formula & case & functional & remark & energy to desorb the gaseous product [eV] \\
\hline
α-cristobalite SiO$_2$(101) with 2.4 -OSi(CH3)3 nm⁻² and 2.4 OH nm⁻² & etch step (*O)Si(CH3)3 + HF(g) → (*O)SiF(CH3)2 + CH4(g) (HF replacing CH3), lateral cell area of 1.63 nm² & ωB97M-V//r2SCAN+rVV10 & not checked against measurements; a better way to the gas may need less & 0.18 \\